Computed values

slab of orthorhombic Hf0.5Zr0.5O2 between the (001) faces of two tungsten electrodes, with a further 6.0 O atoms per square nanometre, W vacancy (in the electrode's outer plane that the polarization points towards; nearest its centre are O at 1.4 Å, W at 2.2 Å and O at 2.3 Å) in a stack by PBEsol on r2SCAN geometries (remark: atoms' shifts narrowly missed their lab check; one small model of the interface; the stack has a lower, rebuilt form; includes a wider rearrangement of the stack; atoms move off their sites) => defect-induced initial-state O 1s core-level shift for one atom 1.4 Å from the defect center -0.14 eV, defect-induced initial-state W 4f core-level shift for one atom 2.2 Å from the defect center 0.40 eV, defect-induced initial-state O 1s core-level shift for one atom 2.3 Å from the defect center -0.43 eV, defect-induced initial-state W 4f core-level shift for one atom 2.6 Å from the defect center 0.08 eV, defect-induced initial-state W 4f core-level shift for one atom 2.7 Å from the defect center 0.00 eV, defect-induced initial-state W 4f core-level shift for one atom 2.9 Å from the defect center 0.48 eV